Calculated properties

tetragonal ordered CdSe₀.₅Te₀.₅ [P4̄m2], +1% [100] uniaxial strain
functional: GGA-PBEsol
remark: without LO-TO splitting
highest zone-center phonon: 169 cm⁻¹

cubic Na1 O6 Ra2 Re1 [Fm3̄m]
functional: GGA-PBEsol
remark: without LO-TO splitting
highest zone-center phonon: 809 cm⁻¹

rhombohedral ordered In₀.₅Al₀.₅Sb [R3m], (0001) plane strained biaxially by +2%, remaining dimensions unchanged
functional: GGA-PBEsol
remark: without LO-TO splitting
highest zone-center phonon: 297 cm⁻¹

rhombohedral S2 Sc1 Sr1 [R3̄m]
functional: HSE
remark: without LO-TO splitting
highest zone-center phonon: 296 cm⁻¹

Ba2FePbO6 [Fm-3m]
functional: CHGNet 0.3.0 (machine-learned potential)
remark: not the ground state; without LO-TO splitting
highest zone-center phonon: 634 cm⁻¹

rhombohedral Ca1 S1 Se1 Zn1 [R3m]
functional: PET-MAD-S 1.6 (machine-learned potential)
remark: without LO-TO splitting
highest zone-center phonon: 301 cm⁻¹

cubic Ga1 H6 Y1 [Fm3̄m]
functional: GGA-PBEsol
remark: without LO-TO splitting
highest zone-center phonon: 1886 cm⁻¹

TaNi2P2 [P-3m1]
functional: SevenNet-l3i5 (machine-learned potential)
remark: without LO-TO splitting
highest zone-center phonon: 376 cm⁻¹

orthorhombic Cu1 Na1 Se3 Zr1 [Cmcm]
functional: SevenNet-0 (machine-learned potential)
remark: without LO-TO splitting
highest zone-center phonon: 198 cm⁻¹

orthorhombic ordered Ba₀.₅Sr₁.₅Mg₂Bi₂S [Amm2]
functional: SevenNet-l3i5 (machine-learned potential)
remark: without LO-TO splitting
highest zone-center phonon: 401 cm⁻¹

SnPb2Si13 [P-42m]
functional: GGA-PBEsol
remark: without LO-TO splitting
highest zone-center phonon: 467 cm⁻¹

Sc6CrIr5 [Immm]
functional: PET-OMat-S (machine-learned potential)
remark: without LO-TO splitting
highest zone-center phonon: 313 cm⁻¹

TiCoAgAl [I-4m2]
functional: GGA-PBEsol
remark: without LO-TO splitting
highest zone-center phonon: 358 cm⁻¹

tetragonal Fe3 Mn1 Ni12 [P4/mmm]
functional: PET-OMat-S (machine-learned potential)
remark: without LO-TO splitting
highest zone-center phonon: 284 cm⁻¹

In2TeSe [P-6m2]
functional: HSE06+D3
remark: without LO-TO splitting
highest zone-center phonon: 216 cm⁻¹

hexagonal C2 Mn1 W1 [P6₃/mmc]
functional: GGA-PBEsol
remark: without LO-TO splitting
highest zone-center phonon: 761 cm⁻¹

hexagonal Co1 Fe6 Ni1 [P6̄m2]
functional: MACE-MPA-0 (machine-learned potential)
remark: without LO-TO splitting
highest zone-center phonon: 214 cm⁻¹

orthorhombic C1 Hf1 Ta2 [Cmmm]
functional: MACE-MPA-0 (machine-learned potential)
remark: without LO-TO splitting
highest zone-center phonon: 463 cm⁻¹

monoclinic C2 F2 O4 Xe1 [C2/m], at 1 gigapascals
functional: PET-OMat-S+D3(BJ) (machine-learned potential)
remark: without LO-TO splitting
highest zone-center phonon: 2356 cm⁻¹

cubic ordered Rb₀.₅Na₀.₅CuH₂ [F4̄3m]
functional: PET-OMat-S (machine-learned potential)
remark: without LO-TO splitting
highest zone-center phonon: 1815 cm⁻¹

monoclinic Co1 F4 Pb1 [C2/m]
functional: GGA-PBEsol
remark: without LO-TO splitting
highest zone-center phonon: 433 cm⁻¹

tetragonal Ba1 F1 Sc1 Te2 [P4/mmm]
functional: WC
remark: without LO-TO splitting
highest zone-center phonon: 315 cm⁻¹

monoclinic Ta4 W5 [C2/m]
functional: PET-OMat-S (machine-learned potential)
remark: without LO-TO splitting
highest zone-center phonon: 190 cm⁻¹

orthorhombic Cr2 U1 [Imma]
functional: GGA-PBEsol
remark: without LO-TO splitting
highest zone-center phonon: 372 cm⁻¹

monoclinic Bi1 In1 Zn1 [Cm]
functional: r²SCAN
remark: doubtful: it relaxed to a cell whose proportions differ from the given one's by over 8%; without LO-TO splitting
highest zone-center phonon: 179 cm⁻¹

orthorhombic Ag1 As1 Sr1 [Immm]
functional: GGA-PBEsol
remark: without LO-TO splitting
highest zone-center phonon: 188 cm⁻¹

Sc5Bi4Te [I4/mmm]
functional: SevenNet-0 (machine-learned potential)
remark: without LO-TO splitting
highest zone-center phonon: 179 cm⁻¹

orthorhombic In1 Na1 Te1 [Cmcm]
functional: PET-OMat-S (machine-learned potential)
remark: without LO-TO splitting
highest zone-center phonon: 184 cm⁻¹

tetragonal Co1 Fe2 Mo1 [P4/mmm]
functional: MACE-MPA-0 (machine-learned potential)
remark: without LO-TO splitting
highest zone-center phonon: 201 cm⁻¹

UCoGa5 [P4/mmm], +3% uniaxial strain along [001], other dimensions held
functional: r²SCAN
remark: without LO-TO splitting
highest zone-center phonon: 249 cm⁻¹

rhombohedral Co1 Ni3 Pd3 [R3m]
functional: EAM (force field)
remark: without LO-TO splitting
highest zone-center phonon: 286 cm⁻¹

orthorhombic Ba3 O5 Ru1 [Immm]
functional: MACE-MPA-0 (machine-learned potential)
remark: without LO-TO splitting
highest zone-center phonon: 503 cm⁻¹